Computed values

PET-OMat-S (machine-learned potential) gives the (11-20) surface of ZrSiC2 [R3m] (8.2 Å film) a surface formation energy of 1.11 J m⁻².

GGA-PBE gives orthorhombic GeHfO4(1 0 0) surface [Cmmm] (thickness t = 9.8 Å) a conduction band minimum below the vacuum level of 6.99 eV.